Task: estimate the r2SCAN+rVV10 result for Cs2CaSe2 (Ibam).
Answer: density 3.75 g/cm³, energy above competing phases 59 meV/atom and cohesive energy 3.50 eV/atom

Q: What does r2SCAN give for ZrMnFe (Amm2, #38)?
A: The surface energy of the lowest termination of the easiest face is 1.63 J/m² and the work function of the lowest termination of the easiest face is 3.96 eV.

Q: What does r2SCAN give for Ca2W2N5 (C2/m, #12)?
A: The calculated band gap is 0.00 eV.

Task: estimate the r2SCAN+rVV10 result for Hf5BN4 (I4/m, #87).
Answer: bulk modulus 260 GPa